First-principles data

bare Ge(100), with buckled dimers (p(2×2)), Si atom (bonded to 3 Cl and Si) of intact adsorbed Si2Cl6, coverage 0.78 per nm²
functional: PBEsol ΔSCF on r2SCAN+rVV10 geometries
remark: not checked against measurements; at best metastable, as a reacted form is lower
Si 2p3/2 CLS vs. the Si site with 3 Cl and one Si as bonded neighbors in gas-phase Si2Cl6: -2.50 eV

reaction Ru(Me-amd)2(CO)2* → Ru(CH3NC(CH3)NCH2)(Me-amd)(CO)2* + H* on Al-terminated RuAl(100) precovered with 1.9 Me-amd per nm², 1.61 nm² cell, Me-amd: N,N'-dimethylacetamidinate
functional: r2SCAN+rVV10//rev-vdW-DF2
remark: the same calculation in rev-vdW-DF2 missed its lab check on clean surfaces' barriers; it binds differently on the clean surface
change in apparent activation energy relative to the clean surface, both measured from the gas phase: -0.06 eV

gaseous Ge(OH)(OtBu), name: (tert-butoxo)(hydroxo)germanium
functional: G0W0@ωB97X-D3(BJ)//ωB97X-D3(BJ)
remark: not checked against measurements
binding energy of occupied level 15, counted from the highest, with levels of like energy grouped: 22.6 eV
binding energy of occupied level 16, counted from the highest, with levels of like energy grouped: 25.0 eV
binding energy of occupied level 17, counted from the highest, with levels of like energy grouped: 30.3 eV

TaN (tantalum mononitride) (space group P-62m, #189), interstitial sodium diffusion
functional: DFT-r2SCAN
remark: not checked against measurements; may not be converged with the cell's size
formation energy of the highest transition state for Na migration, referenced to bulk Na: 11.18 eV

the aqueous cleavage of the Ge-O bond of Ge(SiH3)3-OH (a cluster model of SiGe) by H3PO4, 3 further explicit waters, etchant at 1 mol/L, direct path with no adduct
functional: LC-ωPBE-D3(BJ)/SMD//B3LYP-D4
remark: this method missed its lab check; the change with temperature is unreliable
log₁₀(k_TST/s⁻¹) per bond (80 °C, [etchant] = 1 M): 4.3
log₁₀(k_TST/s⁻¹) per bond (160 °C, [etchant] = 1 M): 3.9

InGaZnO4 (IGZO) (space group P2/m, #10), tungsten substituting for indium, Ga and Zn ordered in rows, charge +1, spin 1, on the In site with 6 O at a mean 2.19 Å, about C2h symmetry, nucleus: In with 6 O at 2.14 to 2.24 Å, 3.33 Å from the atom with the most spin, mean of 4 alike
functional: DFT-HSE06
remark: sensitive to the k-mesh; the isotropic part lacks core polarization
¹¹⁵In hyperfine A-tensor eigenvalue with the smallest absolute value: 231 MHz
principal ¹¹⁵In hyperfine coupling constant of intermediate magnitude: 232 MHz
A(¹¹⁵In) principal value (largest in magnitude): 240 MHz

monoclinic zirconium oxide, arsenic substituting for zirconium, overall spin moment 1 μB when the defect charge is 0, 0 μB when it is -1
functional: DD-r2SCAN
remark: one charge is never the lowest (negative U); the host also self-traps holes; such values missed their lab check
vertical emission energy for radiative capture of a hole by the defect in charge state -1: 1.17 eV
vertical photoionisation energy for hole release from charge state 0: 3.60 eV

a-In-Ga-O (cation ratio In:Ga = 2:1), O atom (bonded to 1 In and 2 Ga; 2.52 Å from the defect) at an O vacancy with one H 2.6 Å away (charge -1; as H on metal; the missing O was bonded to 3 In and 1 Ga; the metals nearest to the vacant site are In at 1.7 Å, Ga at 2.2 Å, In at 2.2 Å, Ga at 2.5 Å and Ga at 3.5 Å)
functional: DFT-r2SCAN
remark: such values missed their lab check; a learned potential made the glass; metals trap two of the electrons, and in HSE06 such forms are almost never as stable as charge +1
C_Q (e²qQ/h) of ¹⁷O: 6.66 MHz
EFG asymmetry parameter η: 0.27

In-Ga-Zn oxide (amorphous, 3:1:1 metal atomic ratio), In atom (bonded to 4 O; 3.64 Å from the defect) at an O vacancy (charge 0; the missing O was bonded to 2 In and 2 Zn; nearest metals In at 1.6 Å, In at 1.8 Å, Zn at 2.3 Å, Zn at 2.5 Å and Zn at 3.2 Å)
functional: LAK on r2SCAN geometries
remark: such values missed their lab check, which had only other elements; a learned potential made the glass; includes a lasting rearrangement of the glass
¹¹⁵In NMR quadrupolar coupling parameter C_Q: -256 MHz

In-Ga-Zn oxide (amorphous, 1:2:1 metal atomic ratio), O atom (of a hydroxyl; neighbours Ga at 1.87 Å (which has 4 O), Ga at 1.89 Å (5 O); H at 1.016 Å; 1.02 Å from the defect) at interstitial H (charge +1; as a hydroxyl; nearest metals Ga at 2.3 Å, Ga at 2.6 Å, In at 2.7 Å, Ga at 2.8 Å and In at 3.0 Å)
functional: LAK with a full core hole on r2SCAN geometries
remark: such values missed their lab check; a learned potential made the glass
O K-edge absorption onset shift relative to the same atom without the defect: 1.84 eV
O K-edge XAS centroid shift vs. the same atom in the defect-free structure: 1.11 eV

elementary step *SiCl → *Cl + *Si on Rh(100)
functional: non-spin-polarized r2SCAN+rVV10//rev-vdW-DF2 in VASP
remark: the same calculation in rev-vdW-DF2 missed its lab check; these minima needn't be the lowest
forward energy barrier measured from the nearest reactant-side minimum along the reaction path: 0.821 eV
transition-state energy relative to the local minimum just after it on the reaction path: 1.103 eV

beta-Si3N4 (space group P63/m), Si on N's site next to Si on N's site, charge -1, spin 1/2, on the N site with 3 Si at a mean 1.73 Å and the N site with 3 Si at a mean 1.73 Å, about C1 symmetry, nucleus: Si with 4 Si at 2.17 to 2.25 Å, part of the defect, 3.31 Å from the atom with the most spin
functional: PBEsol on HSE06 geometries
remark: this charge is never the stable one
integrated spin magnetization in the atom's Voronoi volume: 0.009 electrons